Relaxed structures from a DFT study of interstitial H near the interface of pseudomorphic Al0.5Ga0.5N on GaN(0001)

They can include metastable forms and reference structures, such as a clean host or a free molecule. Learned potentials proposed many of the starting structures, and made any amorphous part.

A periodic cell (Al40Ga120HN160, charge -1), relaxed in r2SCAN:
321
Lattice="12.7344 0 0 0 11.0283 0 0 0 25.6158" pbc="T T T"
N 0.004 1.838 0.705
N 3.202 1.849 0.657
N 6.371 1.845 0.726
N 9.534 1.849 0.656
N 1.59 4.586 0.683
N 4.781 4.606 0.728
N 7.959 4.604 0.682
N 11.149 4.588 0.729
N 0 7.329 0.658
N 3.183 7.36 0.733
N 6.368 7.359 0.686
N 9.559 7.36 0.734
N 1.594 10.111 0.706
N 4.771 10.11 0.687
N 7.968 10.112 0.734
N 11.144 10.109 0.661
Ga 1.613 0.931 1.324
Ga 4.772 0.92 1.342
Ga 11.126 0.924 1.313
Ga 3.183 3.675 1.342
Ga 9.545 3.674 1.342
Ga 1.586 6.423 1.345
Ga 7.959 6.44 1.348
Ga 12.731 9.17 1.314
Ga 7.967 0.927 1.354
Ga 0.008 3.66 1.377
Ga 6.375 3.686 1.356
Ga 4.78 6.447 1.36
Ga 11.153 6.43 1.357
Ga 3.175 9.204 1.378
Ga 6.364 9.195 1.35
Ga 9.576 9.205 1.379
N 1.669 0.963 3.236
N 11.069 0.961 3.228
N 0.001 9.101 3.229
N 4.791 0.922 3.298
N 7.948 0.924 3.306
N 0.004 3.632 3.326
N 3.198 3.689 3.298
N 6.371 3.688 3.309
N 9.536 3.689 3.298
N 1.599 6.407 3.301
N 7.961 6.449 3.304
N 11.14 6.409 3.309
N 4.778 6.451 3.312
N 3.153 9.213 3.326
N 6.368 9.2 3.306
N 9.591 9.213 3.328
Ga 3.205 1.85 3.925
Ga 6.369 1.842 3.936
Ga 9.536 1.849 3.924
Ga 1.586 4.57 3.94
Ga 4.777 4.611 3.936
Ga 7.962 4.612 3.939
Ga 11.153 4.569 3.936
Ga 0.003 7.326 3.924
Ga 3.17 7.371 3.936
Ga 6.37 7.366 3.941
Ga 9.568 7.371 3.936
Ga 4.759 10.112 3.939
Ga 7.981 10.111 3.936
Ga 0.001 1.714 3.967
Ga 1.487 10.17 3.967
Ga 11.254 10.172 3.971
H 0.001 -0.001 4.6
N 3.184 1.839 5.893
N 6.369 1.839 5.898
N 9.555 1.839 5.893
N 1.598 4.606 5.903
N 4.779 4.594 5.897
N 7.96 4.594 5.899
N 11.14 4.605 5.901
N 3.193 7.349 5.899
N 9.544 7.348 5.9
N 0.002 7.357 5.893
N 6.369 7.353 5.902
N 4.784 10.111 5.901
N 7.954 10.111 5.899
N 0.001 1.888 5.953
N 1.634 10.087 5.953
N 11.102 10.087 5.956
Ga 1.583 0.915 6.528
Ga 4.773 0.92 6.524
Ga 7.965 0.919 6.524
Ga 11.154 0.915 6.528
Ga 0.001 3.701 6.544
Ga 3.182 3.675 6.524
Ga 6.369 3.675 6.525
Ga 9.557 3.675 6.524
Ga 1.595 6.443 6.523
Ga 4.777 6.431 6.527
Ga 7.96 6.431 6.527
Ga 11.143 6.442 6.523
Ga 0.001 9.204 6.528
Ga 3.204 9.182 6.544
Ga 6.369 9.195 6.527
Ga 9.532 9.181 6.544
N 1.595 0.922 8.5
N 4.777 0.92 8.488
N 7.96 0.92 8.491
N 11.142 0.922 8.498
N 0.001 3.692 8.51
N 3.185 3.678 8.489
N 6.368 3.676 8.49
N 9.552 3.678 8.488
N 1.595 6.438 8.489
N 4.778 6.432 8.492
N 7.959 6.432 8.49
N 11.142 6.438 8.492
N 0.002 9.19 8.498
N 3.196 9.186 8.51
N 6.369 9.191 8.49
N 9.54 9.186 8.511
Ga 0.001 1.844 9.115
Ga 3.186 1.84 9.117
Ga 6.368 1.838 9.117
Ga 9.554 1.84 9.117
Ga 1.597 4.603 9.12
Ga 4.776 4.594 9.118
Ga 7.961 4.595 9.115
Ga 11.141 4.601 9.123
Ga 0.003 7.356 9.117
Ga 3.187 7.351 9.124
Ga 6.37 7.354 9.116
Ga 9.549 7.35 9.124
Ga 1.595 10.109 9.115
Ga 4.781 10.112 9.122
Ga 7.956 10.111 9.125
Ga 11.142 10.11 9.112
N -0.001 1.84 11.083
N 3.189 1.842 11.078
N 6.367 1.839 11.081
N 9.553 1.842 11.079
N 1.598 4.6 11.081
N 4.776 4.595 11.082
N 7.962 4.598 11.076
N 11.139 4.597 11.087
N 0.004 7.354 11.079
N 3.184 7.351 11.088
N 6.371 7.355 11.077
N 9.549 7.35 11.088
N 1.592 10.109 11.083
N 4.782 10.114 11.082
N 7.956 10.111 11.088
N 11.145 10.112 11.078
Ga 1.595 0.922 11.702
Ga 4.776 0.921 11.716
Ga 7.962 0.923 11.706
Ga 11.143 0.92 11.712
Ga 0.003 3.679 11.702
Ga 3.184 3.677 11.716
Ga 6.37 3.678 11.704
Ga 9.55 3.677 11.716
Ga 1.591 6.434 11.718
Ga 4.779 6.435 11.706
Ga 7.958 6.433 11.716
Ga 11.146 6.436 11.707
Ga 0 9.192 11.712
Ga 3.187 9.193 11.704
Ga 6.367 9.191 11.718
Ga 9.554 9.193 11.704
N 1.626 0.94 13.66
N 4.747 0.904 13.686
N 7.992 0.94 13.662
N 11.113 0.903 13.684
N 0.034 3.697 13.66
N 3.155 3.66 13.686
N 6.401 3.696 13.66
N 9.521 3.66 13.686
N 1.563 6.418 13.687
N 7.929 6.417 13.686
N 4.81 6.453 13.662
N 11.176 6.454 13.663
N 3.218 9.211 13.661
N 6.338 9.174 13.687
N 9.584 9.211 13.661
N 12.705 9.175 13.684
Ga 0.003 1.841 14.272
Al 3.186 1.84 14.262
Ga 6.37 1.841 14.276
Al 9.553 1.84 14.262
Al 1.594 4.598 14.262
Ga 4.779 4.598 14.275
Al 7.961 4.597 14.264
Ga 11.146 4.598 14.274
Al 0.003 7.355 14.263
Ga 3.188 7.355 14.274
Al 6.37 7.354 14.264
Ga 9.554 7.355 14.274
Ga 1.595 10.112 14.273
Al 4.778 10.112 14.263
Ga 7.963 10.112 14.274
Al 11.145 10.112 14.261
N 3.153 1.821 16.158
N 9.52 1.821 16.158
N 0.032 1.857 16.233
N 6.399 1.858 16.235
N 1.562 4.578 16.158
N 4.808 4.615 16.234
N 7.928 4.578 16.159
N 11.174 4.614 16.234
N 6.337 7.335 16.159
N 12.704 7.336 16.159
N 3.216 7.372 16.234
N 9.582 7.372 16.234
N 1.624 10.129 16.233
N 4.745 10.093 16.159
N 7.991 10.129 16.234
N 11.112 10.092 16.158
Al 1.599 0.924 16.797
Ga 4.77 0.917 16.803
Al 7.966 0.924 16.798
Ga 11.137 0.917 16.802
Al 0.007 3.681 16.797
Ga 3.178 3.674 16.802
Al 6.374 3.681 16.799
Ga 9.545 3.674 16.802
Ga 1.586 6.431 16.802
Al 4.782 6.438 16.799
Ga 7.953 6.431 16.804
Al 11.149 6.438 16.797
Al 3.19 9.195 16.798
Ga 6.362 9.188 16.803
Al 9.557 9.195 16.797
Ga 12.729 9.188 16.802
N 1.63 0.942 18.689
N 7.996 0.942 18.69
N 0.038 3.699 18.688
N 6.405 3.7 18.691
N 4.814 6.456 18.691
N 11.18 6.456 18.689
N 3.222 9.213 18.69
N 9.588 9.213 18.69
N 4.746 0.903 18.76
N 11.112 0.903 18.759
N 3.155 3.66 18.76
N 9.52 3.66 18.76
N 1.563 6.417 18.759
N 7.929 6.417 18.761
N 6.338 9.174 18.76
N 12.705 9.174 18.76
Ga 0.01 1.845 19.331
Al 3.182 1.838 19.331
Ga 6.377 1.846 19.333
Al 9.548 1.838 19.331
Al 1.59 4.595 19.33
Ga 4.786 4.603 19.334
Al 7.956 4.596 19.333
Ga 11.153 4.602 19.331
Ga 3.194 7.359 19.333
Al 6.365 7.352 19.334
Ga 9.561 7.359 19.333
Al 12.732 7.351 19.331
Ga 1.603 10.116 19.332
Al 4.774 10.109 19.331
Ga 7.969 10.116 19.333
Al 11.14 10.109 19.33
N 3.152 1.821 21.219
N 9.516 1.821 21.219
N 1.559 4.577 21.217
N 7.925 4.579 21.222
N 6.334 7.335 21.224
N 12.701 7.331 21.22
N 4.744 10.09 21.22
N 11.108 10.09 21.218
N 0.034 1.859 21.287
N 6.401 1.86 21.29
N 4.81 4.618 21.292
N 11.176 4.615 21.287
N 3.219 7.372 21.29
N 9.584 7.372 21.29
N 1.627 10.129 21.288
N 7.992 10.129 21.29
Al 1.6 0.924 21.861
Ga 4.771 0.915 21.864
Al 7.965 0.923 21.864
Ga 11.135 0.916 21.861
Al 0.007 3.682 21.863
Ga 3.177 3.675 21.864
Al 6.374 3.682 21.868
Ga 9.544 3.676 21.864
Ga 1.587 6.429 21.865
Al 4.783 6.44 21.87
Ga 7.953 6.432 21.87
Al 11.148 6.437 21.865
Al 3.192 9.195 21.865
Ga 6.361 9.188 21.87
Al 9.556 9.195 21.865
Ga 12.728 9.186 21.861
N 1.633 0.944 23.748
N 4.747 0.899 23.816
N 7.994 0.94 23.753
N 11.108 0.903 23.811
N 0.039 3.702 23.75
N 3.153 3.663 23.815
N 6.406 3.701 23.759
N 9.517 3.663 23.815
N 1.564 6.412 23.817
N 7.927 6.419 23.824
N 4.814 6.46 23.761
N 11.177 6.452 23.753
N 3.225 9.212 23.753
N 6.336 9.174 23.825
N 9.587 9.212 23.753
N 12.702 9.168 23.812
Ga 0.008 1.845 24.385
Al 3.189 1.842 24.39
Ga 6.375 1.844 24.396
Al 9.544 1.842 24.389
Al 1.59 4.593 24.405
Ga 4.783 4.604 24.397
Al 7.959 4.599 24.404
Ga 11.152 4.598 24.399
Al -0.001 7.344 24.391
Ga 3.19 7.36 24.402
Al 6.367 7.356 24.407
Ga 9.561 7.36 24.402
Ga 1.601 10.114 24.386
Al 4.773 10.109 24.408
Ga 7.97 10.114 24.402
Al 11.141 10.108 24.393

A periodic cell (Al40Ga120HN160, net moment 1 μB), relaxed in r2SCAN:
321
Lattice="12.7344 0 0 0 11.0283 0 0 0 25.6158" pbc="T T T"
N 3.209 1.849 0.649
N 9.522 1.848 0.649
N 1.614 4.613 0.649
N 11.135 10.079 0.649
N 6.369 1.843 0.715
N 4.78 4.598 0.717
N 7.954 4.595 0.67
N 11.121 4.615 0.694
N 12.733 7.348 0.669
N 3.193 7.352 0.715
N 6.366 7.352 0.672
N 9.546 7.353 0.715
N 1.599 10.081 0.694
N 4.775 10.111 0.671
N 7.96 10.113 0.717
N 0.002 1.839 0.796
Ga 11.059 0.871 1.242
Ga 1.675 0.878 1.257
Ga 4.784 0.915 1.333
Ga 7.95 0.921 1.345
Ga 3.187 3.679 1.328
Ga 6.373 3.681 1.345
Ga 9.537 3.679 1.327
Ga 0.006 3.77 1.257
Ga 1.595 6.444 1.332
Ga 4.786 6.436 1.345
Ga 7.949 6.429 1.333
Ga 11.14 6.45 1.344
Ga 3.202 9.184 1.345
Ga 6.362 9.186 1.333
Ga 9.543 9.183 1.345
Ga 12.729 9.18 1.327
N 1.631 0.898 3.241
N 11.1 0.894 3.231
Ga 12.73 1.836 3.23
N 0.002 3.721 3.241
N 4.772 0.92 3.291
N 7.962 0.922 3.298
N 3.179 3.674 3.287
N 6.369 3.677 3.298
N 9.552 3.674 3.286
N 1.591 6.432 3.29
N 4.778 6.434 3.298
N 7.957 6.431 3.291
N 11.144 6.434 3.298
N 3.185 9.192 3.298
N 6.365 9.19 3.291
N 9.554 9.192 3.298
N 12.733 9.192 3.286
Ga 3.191 1.845 3.938
Ga 6.366 1.839 3.934
Ga 9.544 1.845 3.938
Ga 1.601 4.599 3.938
Ga 4.777 4.596 3.933
Ga 7.958 4.597 3.937
Ga 11.133 4.598 3.935
Ga 0.001 7.351 3.937
Ga 3.186 7.352 3.933
Ga 6.368 7.353 3.937
Ga 9.547 7.351 3.933
Ga 1.59 10.1 3.935
Ga 4.778 10.11 3.937
Ga 7.957 10.109 3.934
Ga 11.145 10.1 3.938
H 0.013 1.847 5.145
N 3.18 1.837 5.892
N 6.367 1.84 5.889
N 9.555 1.837 5.891
N 1.588 4.595 5.892
N 4.772 4.593 5.89
N 7.962 4.593 5.891
N 11.147 4.595 5.89
N 0 7.357 5.892
N 3.184 7.352 5.889
N 6.367 7.351 5.891
N 9.549 7.352 5.889
N 1.592 10.114 5.89
N 4.775 10.111 5.892
N 7.959 10.11 5.89
N 11.143 10.115 5.892
N 0.002 1.84 6.156
Ga 4.782 0.919 6.532
Ga 7.952 0.918 6.532
Ga 3.184 3.677 6.538
Ga 6.367 3.677 6.532
Ga 9.551 3.677 6.538
Ga 1.595 6.441 6.533
Ga 4.776 6.432 6.531
Ga 7.958 6.432 6.531
Ga 11.139 6.441 6.533
Ga 0 9.193 6.538
Ga 3.189 9.185 6.532
Ga 6.367 9.189 6.531
Ga 9.545 9.186 6.532
Ga 1.649 0.886 6.599
Ga 11.088 0.888 6.595
Ga 0 3.744 6.599
N 1.603 0.913 8.532
N 4.776 0.921 8.487
N 7.959 0.92 8.489
N 11.133 0.913 8.527
N 0 3.69 8.533
N 3.182 3.676 8.492
N 6.367 3.676 8.488
N 9.553 3.676 8.491
N 1.593 6.434 8.488
N 4.776 6.433 8.488
N 7.959 6.433 8.486
N 11.142 6.434 8.49
N 0.001 9.192 8.492
N 3.184 9.19 8.489
N 6.368 9.191 8.486
N 9.551 9.19 8.489
Ga -0.001 1.838 9.147
Ga 3.196 1.843 9.145
Ga 6.367 1.838 9.127
Ga 9.542 1.843 9.143
Ga 1.602 4.604 9.145
Ga 4.776 4.596 9.127
Ga 7.959 4.597 9.124
Ga 11.133 4.603 9.147
Ga 0.001 7.352 9.127
Ga 3.185 7.352 9.127
Ga 6.369 7.353 9.122
Ga 9.547 7.352 9.127
Ga 1.594 10.098 9.147
Ga 4.778 10.11 9.124
Ga 7.957 10.109 9.127
Ga 11.142 10.1 9.144
N 3.188 1.842 11.093
N 6.364 1.837 11.086
N 9.55 1.841 11.092
N 12.731 1.837 11.099
N 1.597 4.599 11.094
N 4.773 4.594 11.085
N 7.96 4.597 11.08
N 11.136 4.596 11.099
N 0.002 7.353 11.082
N 3.181 7.351 11.086
N 6.369 7.354 11.078
N 9.547 7.351 11.086
N 1.589 10.104 11.099
N 4.777 10.111 11.08
N 7.956 10.109 11.085
N 11.144 10.107 11.093
Ga 1.595 0.919 11.72
Ga 4.776 0.917 11.728
Ga 7.957 0.919 11.717
Ga 11.138 0.917 11.73
Ga 0.001 3.68 11.72
Ga 3.185 3.677 11.732
Ga 6.368 3.677 11.713
Ga 9.545 3.677 11.732
Ga 1.59 6.436 11.729
Ga 4.777 6.434 11.712
Ga 7.956 6.432 11.722
Ga 11.142 6.438 11.718
Ga 3.188 9.19 11.717
Ga 6.365 9.189 11.722
Ga 9.549 9.19 11.717
Ga 12.732 9.186 11.733
N 1.624 0.938 13.672
N 4.745 0.901 13.694
N 7.99 0.937 13.67
N 11.111 0.901 13.696
N 0.032 3.696 13.672
N 3.154 3.659 13.697
N 6.399 3.695 13.667
N 9.519 3.659 13.696
N 1.561 6.417 13.695
N 7.928 6.415 13.69
N 4.808 6.452 13.666
N 11.175 6.453 13.671
N 3.217 9.209 13.67
N 6.336 9.172 13.69
N 9.582 9.209 13.67
N 12.703 9.172 13.697
Ga 0.002 1.839 14.284
Al 3.185 1.838 14.272
Ga 6.369 1.84 14.282
Al 9.55 1.838 14.272
Al 1.593 4.596 14.272
Ga 4.778 4.597 14.282
Al 7.959 4.596 14.27
Ga 11.144 4.597 14.283
Al 0 7.353 14.274
Ga 3.186 7.353 14.282
Al 6.367 7.353 14.267
Ga 9.551 7.353 14.282
Ga 1.594 10.11 14.283
Al 4.777 10.109 14.27
Ga 7.96 10.11 14.282
Al 11.142 10.109 14.272
N 3.151 1.819 16.167
N 9.518 1.819 16.167
N 0.03 1.856 16.243
N 6.397 1.856 16.241
N 1.559 4.576 16.167
N 4.805 4.613 16.241
N 7.926 4.577 16.165
N 11.172 4.612 16.243
N 6.334 7.334 16.163
N 12.701 7.333 16.169
N 3.214 7.37 16.241
N 9.58 7.37 16.241
N 1.622 10.127 16.243
N 4.743 10.091 16.166
N 7.989 10.127 16.241
N 11.11 10.091 16.167
Al 1.596 0.922 16.802
Ga 4.768 0.915 16.805
Al 7.963 0.922 16.801
Ga 11.135 0.915 16.806
Al 0.004 3.679 16.802
Ga 3.176 3.672 16.806
Al 6.372 3.679 16.8
Ga 9.543 3.672 16.806
Ga 1.585 6.429 16.805
Al 4.78 6.436 16.799
Ga 7.95 6.429 16.803
Al 11.146 6.436 16.801
Al 3.188 9.193 16.801
Ga 6.359 9.185 16.803
Al 9.555 9.193 16.801
Ga 12.727 9.187 16.806
N 1.626 0.941 18.697
N 7.995 0.94 18.695
N 0.035 3.696 18.698
N 6.402 3.697 18.693
N 4.811 6.454 18.693
N 11.177 6.453 18.695
N 3.218 9.211 18.695
N 9.586 9.211 18.695
N 4.743 0.901 18.765
N 11.111 0.902 18.768
N 3.151 3.658 18.767
N 9.519 3.658 18.767
N 1.56 6.414 18.765
N 7.926 6.415 18.763
N 6.335 9.171 18.762
N 12.703 9.173 18.767
Ga 0.008 1.843 19.332
Al 3.179 1.835 19.331
Ga 6.375 1.844 19.326
Al 9.547 1.835 19.33
Al 1.587 4.593 19.331
Ga 4.784 4.601 19.327
Al 7.954 4.594 19.326
Ga 11.151 4.6 19.33
Al 12.73 7.35 19.325
Ga 3.192 7.357 19.327
Al 6.363 7.35 19.328
Ga 9.557 7.357 19.327
Ga 1.6 10.115 19.33
Al 4.772 10.107 19.326
Ga 7.965 10.114 19.327
Al 11.138 10.108 19.33
N 3.147 1.816 21.225
N 9.517 1.816 21.224
N 1.554 4.574 21.225
N 7.922 4.576 21.218
N 6.332 7.332 21.22
N 12.699 7.332 21.216
N 4.742 10.088 21.218
N 11.106 10.091 21.224
N 0.032 1.857 21.299
N 6.399 1.858 21.288
N 4.809 4.615 21.288
N 11.175 4.613 21.295
N 3.217 7.37 21.288
N 9.581 7.37 21.288
N 1.625 10.13 21.295
N 7.988 10.127 21.288
Ga 3.179 3.674 21.848
Ga 9.538 3.674 21.848
Ga 1.584 6.432 21.85
Ga 12.726 9.183 21.847
Al 1.596 0.923 21.862
Ga 4.771 0.912 21.85
Al 7.96 0.92 21.852
Ga 11.135 0.915 21.859
Al 0.004 3.678 21.862
Al 6.372 3.679 21.855
Al 4.781 6.437 21.856
Ga 7.949 6.429 21.855
Al 11.146 6.439 21.852
Al 3.192 9.192 21.852
Ga 6.359 9.184 21.856
Al 9.551 9.192 21.852
N 7.99 0.937 23.745
N 11.177 6.46 23.745
N 3.226 9.209 23.746
N 9.581 9.209 23.745
N 1.626 0.942 23.768
N 4.746 0.897 23.808
N 11.11 0.901 23.832
N 0.036 3.695 23.768
N 3.155 3.66 23.806
N 6.403 3.697 23.75
N 9.51 3.66 23.805
N 1.559 6.419 23.808
N 7.923 6.414 23.814
N 4.814 6.455 23.751
N 6.333 9.17 23.815
N 12.7 9.165 23.805
Ga 0.005 1.841 24.39
Al 3.196 1.843 24.369
Ga 6.372 1.842 24.379
Al 9.533 1.843 24.37
Al 1.603 4.603 24.369
Ga 4.785 4.601 24.381
Al 7.952 4.596 24.388
Ga 11.132 4.609 24.36
Al 12.732 7.348 24.385
Ga 3.194 7.355 24.379
Al 6.365 7.352 24.39
Ga 9.551 7.356 24.379
Ga 1.6 10.095 24.359
Al 4.776 10.108 24.387
Ga 7.962 10.112 24.38
Al 11.137 10.092 24.369

A periodic cell (Al40Ga120HN160, net moment 1 μB), relaxed in r2SCAN:
321
Lattice="12.7344 0 0 0 11.0283 0 0 0 25.6158" pbc="T T T"
N 0.001 1.84 0.72
N 3.183 1.838 0.674
N 6.37 1.841 0.72
N 9.548 1.839 0.675
N 1.591 4.596 0.674
N 4.779 4.598 0.721
N 7.958 4.595 0.677
N 11.144 4.598 0.721
N 3.187 7.355 0.721
N 6.366 7.352 0.677
N 9.553 7.354 0.723
N 12.732 7.353 0.675
N 1.594 10.11 0.72
N 4.775 10.108 0.675
N 7.961 10.111 0.722
N 11.141 10.108 0.675
Ga 1.597 0.922 1.34
Ga 4.773 0.916 1.328
Ga 7.965 0.923 1.345
Ga 11.135 0.916 1.328
Ga 0.005 3.681 1.34
Ga 3.179 3.675 1.328
Ga 6.373 3.68 1.345
Ga 9.546 3.674 1.333
Ga 1.587 6.434 1.328
Ga 4.781 6.437 1.345
Ga 7.954 6.431 1.333
Ga 11.148 6.437 1.345
Ga 3.189 9.195 1.345
Ga 6.362 9.188 1.333
Ga 9.556 9.194 1.345
Ga 12.729 9.189 1.332
N 1.594 0.921 3.293
N 4.779 0.916 3.285
N 7.961 0.92 3.299
N 11.136 0.916 3.285
N 0.001 3.679 3.293
N 3.183 3.677 3.286
N 6.369 3.678 3.3
N 9.55 3.676 3.293
N 1.59 6.44 3.285
N 4.777 6.435 3.3
N 7.957 6.432 3.293
N 11.145 6.435 3.3
N 3.186 9.194 3.299
N 6.366 9.189 3.292
N 9.552 9.191 3.3
N 12.732 9.192 3.292
Ga 3.189 1.838 3.917
Ga 6.367 1.838 3.927
Ga 9.551 1.839 3.93
Ga 12.73 1.836 3.913
Ga 1.593 4.602 3.917
Ga 4.773 4.595 3.928
Ga 7.96 4.596 3.932
Ga 11.143 4.595 3.928
Ga 0.001 7.356 3.931
Ga 3.183 7.354 3.927
Ga 6.368 7.353 3.932
Ga 9.55 7.352 3.928
Ga 1.591 10.112 3.928
Ga 4.778 10.111 3.931
Ga 7.958 10.109 3.928
Ga 11.143 10.111 3.931
N 3.206 1.827 5.865
N 6.371 1.839 5.886
N 9.547 1.839 5.888
N 12.712 1.826 5.862
N 1.592 4.623 5.865
N 4.772 4.594 5.888
N 7.959 4.595 5.889
N 11.145 4.594 5.888
N 3.186 7.358 5.886
N 6.368 7.351 5.889
N 9.55 7.35 5.887
N 12.733 7.359 5.888
N 1.592 10.114 5.888
N 4.779 10.107 5.888
N 7.959 10.109 5.887
N 11.139 10.107 5.888
Ga 1.591 0.93 6.517
Ga 4.784 0.916 6.519
Ga 7.959 0.919 6.521
Ga 11.135 0.916 6.519
Ga 0.008 3.672 6.517
Ga 3.176 3.673 6.517
Ga 6.366 3.676 6.521
Ga 9.552 3.677 6.522
Ga 1.592 6.445 6.519
Ga 4.774 6.433 6.521
Ga 7.959 6.432 6.522
Ga 11.143 6.433 6.521
Ga 0 9.195 6.522
Ga 3.184 9.195 6.522
Ga 6.369 9.188 6.521
Ga 9.549 9.188 6.521
H 1.589 2.757 7.359
N 1.591 0.899 8.501
N 4.776 0.919 8.477
N 7.958 0.92 8.481
N 11.142 0.919 8.477
N 3.201 3.687 8.498
N 6.37 3.676 8.481
N 9.547 3.677 8.479
N 12.716 3.687 8.501
N 1.592 6.434 8.478
N 4.778 6.436 8.481
N 7.959 6.435 8.479
N 11.138 6.436 8.481
N 3.185 9.187 8.481
N 6.368 9.193 8.478
N 9.549 9.192 8.481
N 12.732 9.187 8.479
Ga 3.189 1.837 9.121
Ga 6.366 1.839 9.115
Ga 9.551 1.84 9.113
Ga 12.728 1.835 9.124
Ga 1.593 4.601 9.121
Ga 4.789 4.603 9.123
Ga 7.96 4.597 9.113
Ga 11.127 4.603 9.123
Ga 3.184 7.35 9.115
Ga 6.37 7.356 9.113
Ga 9.548 7.355 9.115
Ga 12.733 7.351 9.113
Ga 1.59 10.092 9.123
Ga 4.776 10.11 9.113
Ga 7.958 10.111 9.115
Ga 11.143 10.11 9.113
N 3.186 1.839 11.074
N 6.364 1.838 11.075
N 9.553 1.84 11.069
N 12.731 1.837 11.08
N 1.594 4.598 11.074
N 4.776 4.596 11.081
N 7.961 4.597 11.069
N 11.136 4.596 11.081
N 0.001 7.353 11.069
N 3.182 7.35 11.075
N 6.37 7.355 11.069
N 9.547 7.352 11.075
N 1.589 10.104 11.081
N 4.777 10.111 11.069
N 7.956 10.109 11.074
N 11.144 10.111 11.069
Ga 1.593 0.918 11.703
Ga 4.774 0.918 11.715
Ga 7.96 0.921 11.702
Ga 11.139 0.918 11.715
Ga -0.001 3.679 11.703
Ga 3.183 3.676 11.714
Ga 6.37 3.677 11.705
Ga 9.546 3.675 11.715
Ga 1.589 6.434 11.715
Ga 4.778 6.437 11.705
Ga 7.957 6.433 11.713
Ga 11.142 6.437 11.705
Ga 3.186 9.19 11.704
Ga 6.365 9.19 11.713
Ga 9.551 9.192 11.702
Ga 12.73 9.188 11.715
N 1.623 0.938 13.656
N 4.745 0.901 13.681
N 7.99 0.938 13.655
N 11.111 0.901 13.681
N 0.031 3.696 13.656
N 3.153 3.659 13.68
N 6.399 3.695 13.657
N 9.519 3.659 13.681
N 1.561 6.417 13.681
N 7.928 6.416 13.68
N 4.807 6.453 13.657
N 11.174 6.453 13.658
N 3.216 9.209 13.657
N 6.336 9.173 13.679
N 9.582 9.21 13.655
N 12.702 9.173 13.681
Ga 0.001 1.84 14.273
Al 3.184 1.839 14.261
Ga 6.369 1.839 14.274
Al 9.551 1.839 14.262
Al 1.592 4.596 14.261
Ga 4.777 4.597 14.273
Al 7.959 4.596 14.262
Ga 11.143 4.597 14.273
Al 0 7.353 14.263
Ga 3.185 7.354 14.275
Al 6.368 7.354 14.261
Ga 9.552 7.354 14.274
Ga 1.593 10.111 14.273
Al 4.776 10.11 14.262
Ga 7.96 10.111 14.273
Al 11.142 10.11 14.262
N 3.151 1.82 16.156
N 9.518 1.82 16.157
N 0.03 1.856 16.231
N 6.397 1.856 16.232
N 1.559 4.577 16.156
N 4.805 4.613 16.232
N 7.926 4.577 16.157
N 11.172 4.613 16.232
N 6.335 7.334 16.156
N 12.701 7.334 16.157
N 3.213 7.37 16.233
N 9.58 7.371 16.232
N 1.622 10.127 16.232
N 4.743 10.091 16.157
N 7.989 10.127 16.231
N 11.11 10.091 16.157
Al 1.596 0.923 16.796
Ga 4.768 0.915 16.801
Al 7.963 0.922 16.797
Ga 11.135 0.915 16.801
Al 0.004 3.68 16.796
Ga 3.176 3.672 16.801
Al 6.372 3.68 16.797
Ga 9.543 3.672 16.801
Ga 1.584 6.429 16.802
Al 4.78 6.437 16.797
Ga 7.951 6.43 16.802
Al 11.147 6.437 16.797
Al 3.188 9.194 16.797
Ga 6.359 9.187 16.801
Al 9.555 9.194 16.797
Ga 12.726 9.187 16.801
N 1.627 0.94 18.69
N 7.994 0.94 18.69
N 0.035 3.697 18.69
N 6.402 3.697 18.69
N 4.811 6.455 18.69
N 11.178 6.455 18.69
N 3.219 9.212 18.69
N 9.586 9.211 18.69
N 4.744 0.901 18.76
N 11.111 0.901 18.76
N 3.152 3.659 18.76
N 9.519 3.658 18.76
N 1.56 6.416 18.76
N 7.927 6.416 18.76
N 6.335 9.173 18.76
N 12.702 9.173 18.76
Ga 0.008 1.843 19.33
Al 3.179 1.836 19.329
Ga 6.375 1.843 19.33
Al 9.546 1.836 19.329
Al 1.588 4.593 19.329
Ga 4.783 4.601 19.33
Al 7.955 4.594 19.329
Ga 11.15 4.601 19.33
Ga 3.192 7.357 19.33
Al 6.363 7.351 19.329
Ga 9.559 7.358 19.33
Al 12.73 7.35 19.329
Ga 1.6 10.115 19.33
Al 4.771 10.108 19.329
Ga 7.967 10.115 19.33
Al 11.138 10.108 19.329
N 3.148 1.818 21.221
N 9.515 1.819 21.221
N 1.557 4.575 21.221
N 7.924 4.576 21.221
N 6.332 7.332 21.221
N 12.699 7.332 21.221
N 4.74 10.09 21.221
N 11.107 10.089 21.221
N 0.032 1.857 21.291
N 6.399 1.857 21.291
N 4.807 4.614 21.291
N 11.174 4.614 21.291
N 3.215 7.371 21.291
N 9.582 7.371 21.291
N 1.623 10.128 21.291
N 7.991 10.128 21.291
Al 1.597 0.923 21.861
Ga 4.767 0.915 21.86
Al 7.964 0.923 21.861
Ga 11.134 0.915 21.86
Al 0.005 3.68 21.861
Ga 3.175 3.672 21.86
Al 6.372 3.68 21.861
Ga 9.542 3.672 21.86
Ga 1.583 6.429 21.86
Al 4.78 6.437 21.861
Ga 7.95 6.429 21.861
Al 11.147 6.437 21.861
Al 3.188 9.194 21.861
Ga 6.359 9.186 21.86
Al 9.555 9.194 21.861
Ga 12.726 9.186 21.86
N 1.628 0.941 23.755
N 4.742 0.9 23.818
N 7.995 0.941 23.755
N 11.108 0.9 23.818
N 0.036 3.698 23.755
N 3.15 3.658 23.818
N 6.404 3.698 23.755
N 9.517 3.658 23.818
N 1.558 6.415 23.818
N 7.925 6.414 23.819
N 4.812 6.455 23.755
N 11.179 6.455 23.755
N 3.22 9.212 23.755
N 6.334 9.171 23.819
N 9.587 9.212 23.756
N 12.7 9.171 23.817
Ga 0.005 1.842 24.384
Al 3.182 1.837 24.392
Ga 6.373 1.842 24.385
Al 9.548 1.838 24.393
Al 1.589 4.595 24.393
Ga 4.782 4.599 24.385
Al 7.957 4.595 24.395
Ga 11.147 4.599 24.385
Ga 3.19 7.357 24.385
Al 6.365 7.351 24.395
Ga 9.556 7.356 24.387
Al 12.731 7.352 24.393
Ga 1.597 10.113 24.385
Al 4.773 10.108 24.393
Ga 7.965 10.113 24.386
Al 11.14 10.108 24.393
